Calculated properties

Q: What does DFT-LDA give for Si substituting for Ge in Zr3CuAl3Ge2 (P-62m) (1 in 6) (remark: doubtful: it includes the strain energy of another functional's geometry)?
A: The substitution energy is -0.17 eV.

Task: estimate the r²SCAN+SOC result for a Sc dopant on a Zr site in ZrZn<sub>3</sub> (Pm-3m) (1 in 8).
Answer: substitution energy 0.08 eV

Q: What does DFT (PBEsol) give for a Co dopant on a Rh site in NbRhNi<sub>4</sub> (F-43m) (1 in 4) (remark: doubtful: two programs disagree under PBEsol)?
A: The substitution energy is 0.81 eV.

Task: estimate the PET-OMat-S (machine-learned potential) result for La substituting for Y in YCu3Al2 (Cmcm) (1 in 4).
Answer: substitution energy -0.12 eV

Task: estimate the HSE06 hybrid DFT result for a Sb dopant on a Te site in CsRbTeSe (P3m1) (1 in 9).
Answer: substitution energy 1.53 eV

Q: What does r2SCAN meta-GGA give for an Ag dopant on a Pd site (site 3 of 4) in Pd<sub>20</sub>Te<sub>7</sub> (R-3) (1 in 20)?
A: The substitution energy is 0.35 eV.

Q: What does mBEEF give for Co substituting for Rh in RhAs3 (Im-3) (1 in 8) (remark: doubtful: it includes the strain energy of another functional's geometry)?
A: The substitution energy is 0.85 eV.

Task: estimate the HSE06 hybrid DFT result for a S dopant on a P site in K<sub>3</sub>InP<sub>2</sub> (C2/c) (1 in 8).
Answer: substitution energy -0.61 eV

Task: estimate the HSE06 hybrid DFT result for an Ag dopant on an In site in Pt<sub>9</sub>ZnIn<sub>2</sub> (P4/mmm) (1 in 4).
Answer: substitution energy 2.31 eV

Q: What does HSE06 hybrid DFT give for Cr substituting for Al in B2 IrAl (Pm-3m) (1 in 16)?
A: The substitution energy is 1.62 eV.

Q: What does DFT (PBEsol) give for a Ta dopant on a Nb site in NiNbP<sub>2</sub> (P6<sub>3</sub>/mmc) (1 in 8)?
A: The substitution energy is 0.23 eV.

Q: What does r2SCAN meta-GGA give for a Co dopant on a Rh site (5-fold site) in La<sub>2</sub>MnRh<sub>3</sub>Sb<sub>4</sub> (C222) (1 in 9)?
A: The substitution energy is 1.02 eV.

Q: What does r²SCAN+SOC give for a Ga dopant on a Zn site in PdCuZnAl (P4mm) (1 in 8)?
A: The substitution energy is 0.05 eV.

Q: What does HSE06 hybrid DFT give for an In dopant on a Mo site in TaMoN (P4/nmm) (1 in 8) (remark: doubtful: it includes the strain energy of another functional's geometry)?
A: The substitution energy is 2.79 eV.

Q: What does WC give for a P dopant on a S site in SrCuSF (P4/nmm) (1 in 8) (remark: doubtful: it includes the strain energy of another functional's geometry)?
A: The substitution energy is 1.57 eV.

Q: What does PET-OMat-S (machine-learned potential) give for a Na dopant on a Ba site (12-fold site) in Ba<sub>3</sub>SrNb<sub>2</sub>O<sub>9</sub> (P-3m1) (1 in 9) (remark: doubtful: the cell's symmetry or starting geometry may have kept it from a lower structure)?
A: The substitution energy is 3.86 eV.

Task: estimate the DFT (PBEsol) result for a Zr dopant on a Ti site in TiTaWAl (F-43m) (1 in 8).
Answer: substitution energy 0.44 eV

Q: What does DFT (PBEsol) give for a Zn dopant on a Ge site in UCu<sub>2</sub>Ge<sub>2</sub> (I4/mmm) (1 in 10)?
A: The substitution energy is 0.69 eV.

Task: estimate the HSE06 hybrid DFT result for a Ga dopant on a Zn site in CdZnSeTe (Pmn2<sub>1</sub>) (1 in 8).
Answer: substitution energy 1.43 eV

Task: estimate the r2SCAN meta-GGA result for a Cd dopant on a Ga site in L12 ScGa<sub>3</sub> (1 in 24).
Answer: substitution energy 0.32 eV

Q: What does r2SCAN meta-GGA give for Ta substituting for Nb in TiNbAl2 (P4/mmm) (1 in 8)?
A: The substitution energy is 0.24 eV.

Task: estimate the BLYP result for Ag substituting for Pt in LaPtPdIn (P-6m2) (1 in 8) (remark: doubtful: it includes the strain energy of another functional's geometry).
Answer: substitution energy 1.23 eV

Task: estimate the r2SCAN meta-GGA result for a Zn dopant on a Pd site in PdCu<sub>2</sub>Sn<sub>2</sub> (P-6m2) (1 in 6).
Answer: substitution energy 1.82 eV

Task: estimate the HSE06 hybrid DFT result for Na substituting for Cu in CaCuO2 (P4/mmm) (1 in 8).
Answer: substitution energy -0.98 eV

Q: What does DFT-LDA give for a Br dopant on a N site in pyrite-type PdN<sub>2</sub> (1 in 32) (remark: doubtful: it includes the strain energy of another functional's geometry)?
A: The substitution energy is 3.49 eV.

Task: estimate the DFT-LDA result for a Sb dopant on a Sn site in GeSi<sub>2</sub>C<sub>2</sub>Sn (P6<sub>3</sub>mc) (1 in 8) (remark: doubtful: it includes the strain energy of another functional's geometry).
Answer: substitution energy 2.00 eV

Task: estimate the PET-OMAD-S (machine-learned potential) result for S substituting for Cl in Cs2TaClBr5 (I4mm) (1 in 4).
Answer: substitution energy 0.19 eV

Task: estimate the SevenNet-l3i5 (machine-learned potential) result for an Ag dopant on an Ir site in YIrAl<sub>4</sub>Si<sub>2</sub> (P4/mmm) (1 in 4).
Answer: substitution energy 3.28 eV

Q: What does r2SCAN meta-GGA give for a Co dopant on a Rh site in RhSn (P-3m1) (1 in 18)?
A: The substitution energy is 1.31 eV.

Q: What does HSE06 hybrid DFT give for a Pb dopant on a Mn site in G-phase MnAl<sub>12</sub> (1 in 4)?
A: The substitution energy is 3.12 eV.

Q: What does r²SCAN+D3(BJ) give for In substituting for Sn (site 1 of 2) in Ta2Sn3Se10 (P-1) (1 in 6)?
A: The substitution energy is -0.09 eV.

Q: What does r²SCAN+D3(BJ)+SOC give for a Hg dopant on a Zn site in wurtzite-stannite Cu<sub>2</sub>ZnSnS<sub>4</sub> (1 in 4) (remark: doubtful: it includes the strain energy of another functional's geometry)?
A: The substitution energy is 1.51 eV.